DFT results

According to PBE0-D3(BJ)//ωB97X-D3(BJ), the gas-phase dissociative ionization e⁻ + AuO → Au + O⁺ + 2 e⁻ (remark: not checked against measurements; includes a large, rough spin-orbit shift) has a thermodynamic threshold (T = 0 K) of 16.03 eV.
At the DD-RSH-CAM level, an interstitial magnesium atom (Mg_i) in monoclinic HfO2 shows a shortest Mg–O separation, defect charge +2 of 1.88 Å, a shortest Mg–O separation, defect charge +1 of 1.89 Å and a shortest Mg–O separation, defect charge 0 of 1.86 Å.